DFT results

Q: What does HSE give for Hf2Ti2CN3 in #164?
A: The energy of formation is -1.43 eV per atom.

Task: estimate the GGA-PBEsol result for 2H-CuGaO2 in P63/mmc.
Answer: energy of formation -1.38 eV per atom

Task: estimate the vdW-DF-cx result for MgB2SiO6 in #148 (remark: doubtful: it includes the strain energy of another functional's geometry).
Answer: energy of formation -2.81 eV per atom

Task: estimate the r²SCAN result for CuYGe in #186 (remark: doubtful).
Answer: energy of formation -0.78 eV per atom

Task: estimate the MACE-MPA-0 (machine-learned potential) result for BAl4As5 in #82.
Answer: energy of formation -0.30 eV per atom

Q: What does LDA give for Zn2SnSiSbP3 in #1 (remark: doubtful: it includes the strain energy of another functional's geometry)?
A: The energy of formation is -0.06 eV per atom.

Q: What does PET-OMAD-S (machine-learned potential) give for CsNa2Au3Bi2 in #166?
A: The energy of formation is -0.30 eV per atom.

Task: estimate the rSCAN result for Zr3ZnGa3Ge2 in #189 (remark: doubtful: it includes the strain energy of another functional's geometry).
Answer: energy of formation -0.49 eV per atom